DFT results

We ran hybrid DFT (HSE06) on a Mo_Si center in diamond cubic elemental silicon (charge state -1, 1 unpaired electron) (remark: from a small supercell, whose images affect the defect strongly) and found that its separation between the molybdenum atom and each of its 4 nearest silicon atoms is 2.40 Å.